Calculated properties

Within optB86b-vdW on r2SCAN geometries, dissolved Ir in NbSi2 in P6222 (rich limits set by the pure elements or spontaneous vacancies, ignoring other compounds) (remark: not checked against measurements) is found to have an equilibrium activation energy of diffusion as an interstitial, from its most stable site (Nb-rich) of 3.51 eV and an equilibrium activation energy of diffusion as an interstitial, from its most stable site (Si-rich) of 4.39 eV.
Cleavage along the (110) plane of SrO in Fm-3m (interlayer spacing 1.82 Å at the cut, mixed Sr/O termination on both faces) was studied in r²SCAN (remark: on a k-mesh that may miss the band edges), where its theoretical band gap (at a rigid opening of 0.15 Å) equals 3.76 eV, its theoretical band gap (at a rigid opening of 0.3 Å) equals 3.69 eV, its theoretical band gap (at a rigid opening of 0.45 Å) equals 3.59 eV, its theoretical band gap (at a rigid opening of 0.6 Å) equals 3.48 eV, its theoretical band gap (at a rigid opening of 0.68 Å) equals 3.42 eV and its theoretical band gap (at a rigid opening of 0.8 Å) equals 3.35 eV.
an O vacancy with 2 N in place of 2 O beside it near the interface of amorphous Al2O3 on ZnO(11-20) (0.5 Å from interface 1 on the amorphous Al2O3 side) was studied in HSE06 (remark: one site in one model; a lower structure may be missing; not checked against measurements), where its passivation reaction energy (negative if exothermic) exchanging atoms with N2 molecules and O2 molecules (Fermi level at mid-gap of ZnO) equals 8.92 eV.
the reaction Ir(acac)* + O* → Ir(CH3C(O)CHC(CH2)O)* + OH* on Ir(100) (acac: acetylacetonate) was studied in RPBE//rev-vdW-DF2, where its activation barrier from the separately adsorbed reactants equals 0.93 eV.